First-principles data

Q: What does r2SCAN meta-GGA give for Si (space group Fd$\bar{3}$m) (sheared along [11$\bar{2}$] on the (111) plane with hydrostatic pressure held at 4 GPa, remaining stresses relaxed, stress and strain referenced to the hydrostatically compressed crystal)?
A: The volume change (at 21% shear strain) is -1.6 %, the volume change (at 24.5% shear strain) is -2.3 %, the volume change (at 28% shear strain) is -3.1 %, the volume change (at 31.5% shear strain) is -4.0 %, the volume change (at 35% shear strain) is -5.0 % and the volume change (at 38.5% shear strain) is -6.0 %.

Q: What does r2SCAN meta-GGA give for an ordered alloy with Zn on 1 of 8 Al sites in AlN (space group P6$_3$mc) (WZ structure, P3m1 Al$_7$ZnN$_8$ cell, charge state q = 0, (10$\bar{1}$0)[$\bar{1}$2$\bar{1}$0] shear loading, other σ$_{ij}$ = 0)?
A: The volume change (at 1.4% shear strain) is 0.0 %, the volume change (at 3.5% shear strain) is 0.0 %, the volume change (at 7% shear strain) is -0.2 %, the volume change (at 10.5% shear strain) is -0.4 %, the volume change (at 14% shear strain) is -0.8 % and the volume change (at 17.5% shear strain) is -1.3 %.

Task: estimate the r2SCAN meta-GGA result for an ordered alloy with P on 1 of 4 As sites in GaAs (space group F$\bar{4}$3m) (Ga$_4$As$_3$P (P$\bar{4}$3m), uncharged cell, pure shear stress on (111) along [11$\bar{2}$], other stresses zero).
Answer: volume change (at 1.4% shear strain) 0.0 %, volume change (at 3.5% shear strain) -0.1 %, volume change (at 7% shear strain) -0.1 %, volume change (at 10.5% shear strain) -0.2 %, volume change (at 14% shear strain) -0.3 % and volume change (at 17.5% shear strain) -0.6 %

Q: What does r2SCAN meta-GGA give for MoSi$_2$ (space group I4/mmm) (C11b crystal, one-dimensional strain along the normal to (110), laterally clamped)?
A: The volume change (at 1.2% tensile strain) is 1.2 %, the volume change (at 3% tensile strain) is 3.0 %, the volume change (at 6% tensile strain) is 6.0 % and the volume change (at 9% tensile strain) is 9.0 %.

Q: What does r2SCAN meta-GGA give for C (space group Fd$\bar{3}$m) (uniaxial tension along [111] superimposed on a constant hydrostatic tensile stress of 2 GPa, other stress components relaxed, stress and strain relative to the hydrostatic state)?
A: The volume change (at 1% tensile strain) is 0.9 %, the volume change (at 2.5% tensile strain) is 2.3 %, the volume change (at 5% tensile strain) is 4.6 %, the volume change (at 7.5% tensile strain) is 6.9 %, the volume change (at 10% tensile strain) is 9.3 % and the volume change (at 12.5% tensile strain) is 11.5 %.

Task: estimate the r2SCAN meta-GGA result for W (space group Im$\bar{3}$m) (shear plane (123), shear direction [$\bar{1}$$\bar{1}$1], remaining stresses zero).
Answer: volume change (at 1.4% shear strain) 0.0 %, volume change (at 3.5% shear strain) 0.0 %, volume change (at 7% shear strain) 0.2 %, volume change (at 10.5% shear strain) 0.4 %, volume change (at 14% shear strain) 0.7 % and volume change (at 17.5% shear strain) 1.1 %

Task: estimate the r2SCAN meta-GGA result for SiO2 (space group P3121) (α-quartz structure, in uniaxial strain normal to (10-10), lateral lattice held) (remark: past the peak, where the crystal may have given way).
Answer: volume change (at 37.5% tensile strain) 37.5 %

Task: estimate the r2SCAN meta-GGA result for TiN (space group Fm-3m) (in uniaxial strain normal to (100), lateral lattice held).
Answer: volume change (at 1.2% tensile strain) 1.2 %, volume change (at 3% tensile strain) 3.0 % and volume change (at 6% tensile strain) 6.0 %